First-principles data

Task: estimate the RPA+rSE@PBEsol//r2SCAN+rVV10 result for AlMe2Cl adsorbed on 4H-SiC(000-1), with one H on each top C atom (coverage 1.02 per nm², intact) (remark: not checked against measurements; counts from the monomer, though the vapour can be largely dimers).
Answer: ΔE_ads (negative means binding) -0.41 eV